Simulation summary

freestanding anatase (I41/amd) TiO2 (101) slab with 6 cation layers, 2×1 cell, bare, doped with 1 N for O and 1 F for O per 39 Å² cell, dopants in the middle layers by r2SCAN on r2SCAN+rVV10 geometries (remark: not checked against measurements) => solution energy of N taking up HF and NH3 and giving off H2O 1.503 eV per N, magnitude of the doping-induced change in the vacuum-level step 0.00 eV